{"formula": "WFe2Ni", "sg": "I-4m2", "xc": "r²SCAN + SOC", "magnetic anisotropy constant K [MJ/m³]": 3.98, "MCA energy [meV per magnetic atom]": 0.60, "μ₀H_K [T]": 13, "magnetic hardness parameter κ": 2.80, "theoretical maximum energy product [kJ/m³]": 127, "spin contribution to the magnetization [T]": 0.80}
{"formula": "NbNi4Rh", "sg": "F-43m", "xc": "r2SCAN", "mean atoms-in-molecules (AIM) basin volume for Nb [Å3]": 12.7, "mean atoms-in-molecules (AIM) basin volume for Ni [Å3]": 10.9, "mean atoms-in-molecules (AIM) basin volume for Rh [Å3]": 16.1}
{"formula": "MnCo4Ga5", "sg": "P4/mmm", "xc": "r2SCAN", "formation energy from the elements [eV atom⁻¹]": -0.2}
{"formula": "Mo2AlSi3", "sg": "P4mm", "xc": "r2SCAN", "Fermi-level DOS projected onto Mo 4d orbitals (per eV per Mo atom)": 1.06, "Fermi-level DOS projected onto Al 3p orbitals (per eV per Al atom)": 0.11, "Fermi-level DOS projected onto Si 3p orbitals (per eV per Si atom)": 0.070}
{"formula": "BaCaSn2", "sg": "Cmcm", "xc": "r2SCAN", "average interband ε₂ between 800 and 2500 nm": 8.1}
{"formula": "PtCu6Zn", "sg": "P4/mmm", "xc": "r2SCAN", "mean atoms-in-molecules (AIM) basin volume for Pt [Å3]": 17.7, "mean atoms-in-molecules (AIM) basin volume for Cu [Å3]": 11.4, "mean atoms-in-molecules (AIM) basin volume for Zn [Å3]": 11.7}
{"formula": "Li2NiO3", "sg": "C2/m", "xc": "r²SCAN+U shifted to the HSE06 gap", "direct-transition absorption onset at α = 1 × 10⁴ cm⁻¹ [eV]": 3.22, "computed absorption onset relative to the band gap [eV]": 0.34, "direct-transition absorption onset at α = 10 × 10⁴ cm⁻¹ [eV]": 3.28, "direct absorption coefficient at 589 nm [per μm]": 0.00, "η_max of an ideal 0.5 μm thick solar cell (direct transitions only) [%]": 2.5}
{"formula": "Ga2P3O9F3", "sg": "P63/m", "xc": "r2SCAN", "occupation n_2p per O atom": 5.0, "centre of gravity of the occupied O 2p states with respect to the top of the valence band [eV]": -2.39, "occupation n_2p per F atom": 5.5, "centre of gravity of the occupied F 2p states with respect to the top of the valence band [eV]": -4.20}
{"formula": "NaCu2MnBr6", "sg": "C2/c", "xc": "r²SCAN+U+rVV10", "magnitude of CQ(Cu) [MHz]": 13.8, "highest zero-field quadrupole resonance frequency of the Cu nuclei [MHz]": 7.22, "EFG tensor eigenvalue Vzz for Mn [×10²¹ V/m²]": -2.57, "EFG asymmetry parameter η at the Mn site": 0.22, "magnitude of CQ(Mn) [MHz]": 20.5, "highest zero-field quadrupole resonance frequency of the Mn nuclei [MHz]": 6.10}
{"formula": "GaMo4Te4S4", "sg": "F-43m", "xc": "HSE06", "computed minimum direct band gap [eV]": 1.06}
{"formula": "SrCu2Zn3", "sg": "Cmcm", "xc": "r2SCAN", "absorption cross section per unit volume of a small sphere in water from 400 to 700 nm [μm²/μm³]": 28, "absorption cross section per unit volume of a small sphere in water from 700 to 1350 nm [μm²/μm³]": 3.1}
{"formula": "Ir4Zn2SnGe", "sg": "P4/mmm", "xc": "r2SCAN", "interband part of Im ε(ω) at a photon energy of 0.5 eV": 29, "interband part of Im ε(ω) at a photon energy of 0.75 eV": 19, "interband part of Im ε(ω) at a photon energy of 1 eV": 14, "interband part of Im ε(ω) at a photon energy of 1.25 eV": 12, "interband part of Im ε(ω) at a photon energy of 1.5 eV": 12, "interband part of Im ε(ω) at a photon energy of 2 eV": 12}